- HgCdSeTe [R3m, No. 160]: PBE average DOS within approximately ±0.2 eV of the Fermi level 0.518 states/eV per atom, average electron speed at the Fermi level 4.782 10⁵ m/s
- AuInO2 [P3m1]: MACE-MPA-0 (machine-learned potential) volume per atom 18.1 Å³/atom
- BiSbTe3, sheet, isotropic in-plane strain of -3%: HSE06@PBE electron affinity (EA) 3.58 eV
- GeCN2O [P2_1, No. 4]: PBEsol lattice parameter a 4.968 Å, lattice parameter b 4.384 Å, lattice parameter c 5.011 Å, mass per unit volume 4.480 g cm⁻³, mean distance to the closest neighbouring atom 1.511 Å, lattice angle β of the conventional cell 119.1 °